We ran transition-state theory on optB88-vdW//r²SCAN+rVV10 on RuO4 adsorbed on a full inhibitor layer of 2,2,6,6-tetramethyl-3,5-heptanedione (enol) (bound by Hthd + OH* → C11H19O2* + H2O; 1.4 per nm²) on amorphous SiO2 surface with an OH density of 4.1 nm⁻² (1.45 nm² periodic slab model) (remark: not checked against measurements; one patch of a glass that a learned potential made; the reference layer relaxed to a lower form; the slab has a lower form; with estimated vibrations) and found that its Arrhenius activation energy of molecular desorption (250 °C) is 0.43 eV, its log10 of the rate constant of molecular desorption in s⁻¹ (150 °C) is 10.3, its log10 of the rate constant of molecular desorption in s⁻¹ (250 °C) is 11.3 and its log10 of the rate constant of molecular desorption in s⁻¹ (350 °C) is 11.9. When bis(ethylcyclopentadienyl)ruthenium adsorbed on a full inhibitor layer of butyltrihydroxysilane (bound by Si(nBu)(OH)3 + NH2* → SiC4H11O3* + NH3; 3.4 per nm²), less one molecule per cell, on a-Si3N4 surface bearing 4.3 NH2 groups and 4.3 NH groups per nm² (1.16 nm² periodic slab model) is calculated with transition-state theory on optB88-vdW//r²SCAN+rVV10 (remark: not checked against measurements; one patch of a glass that a learned potential made; the reference layer relaxed to a lower form; the slab has a lower form; with estimated vibrations), the Arrhenius activation energy of molecular desorption (250 °C) is 1.52 eV, the log10 of the rate constant of molecular desorption in s⁻¹ (150 °C) is 0.2, the log10 of the rate constant of molecular desorption in s⁻¹ (250 °C) is 3.6 and the log10 of the rate constant of molecular desorption in s⁻¹ (350 °C) is 6.0.